* Na2CrTi3(PO4)6 (P1, No. 1): r2SCAN+U per-atom electron population of the occupied Cr(3d) states 3.9, Cr 3d-band center vs. VBM (occupied states) -3.26 eV, per-atom electron population of the occupied Ti(3d) states 1.9, Ti 3d-band center vs. VBM (occupied states) -4.18 eV, per-atom electron population of the occupied P(3p) states 1.0, P 3p-band center vs. VBM (occupied states) -5.38 eV
* La4Rh7As6 (Im-3m, No. 229): r²SCAN per-atom electron population of the occupied La(5d) states 2.2, occupied La 5d band centre relative to E_F -3.40 eV, per-atom electron population of the occupied La(4f) states 0.2, occupied La 4f band centre relative to E_F -2.62 eV, per-atom electron population of the occupied Rh(4d) states 8.3, occupied Rh 4d band centre relative to E_F -2.79 eV
* CsFeScTe3 (P2_1/m, No. 11): r2SCAN+rVV10 per-atom electron population of the occupied Te(5s) states 1.8, Te 5s-band center vs. VBM (occupied states) -11.10 eV, per-atom electron population of the occupied Te(5p) states 4.8, Te 5p-band center vs. VBM (occupied states) -2.52 eV
* CoPtSnO6 (P42nm): r2SCAN+U per-atom electron population of the occupied Sn(5p) states 0.8, occupied Sn 5p band centre relative to E_F -4.70 eV, per-atom electron population of the occupied O(2p) states 5.0, occupied O 2p band centre relative to E_F -3.35 eV
* Rh2Sb (Pnma): r²SCAN per-atom electron population of the occupied Rh(4d) states 8.5, occupied Rh 4d band centre relative to E_F -2.51 eV, per-atom electron population of the occupied Sb(5s) states 1.5, occupied Sb 5s band centre relative to E_F -10.83 eV, per-atom electron population of the occupied Sb(5p) states 3.1, occupied Sb 5p band centre relative to E_F -4.90 eV
* TaV2PtN (P4/mmm, No. 123): r²SCAN per-atom electron population of the occupied Ta(5d) states 3.7, occupied Ta 5d band centre relative to E_F -3.43 eV, per-atom electron population of the occupied V(3d) states 3.7, occupied V 3d band centre relative to E_F -2.19 eV, per-atom electron population of the occupied Pt(5d) states 8.9, occupied Pt 5d band centre relative to E_F -4.06 eV
* SrPb(OH)2Br2 (Cm, No. 8): r²SCAN per-atom electron population of the occupied H(1s) states 0.3, H 1s-band center vs. VBM (occupied states) -5.31 eV, per-atom electron population of the occupied Br(4p) states 5.6, Br 4p-band center vs. VBM (occupied states) -1.22 eV
* SrRuIn4 (Cmcm): r²SCAN per-atom electron population of the occupied Ru(4d) states 7.7, occupied Ru 4d band centre relative to E_F -1.52 eV, per-atom electron population of the occupied In(5s) states 1.2, occupied In 5s band centre relative to E_F -5.30 eV, per-atom electron population of the occupied In(5p) states 2.1, occupied In 5p band centre relative to E_F -2.68 eV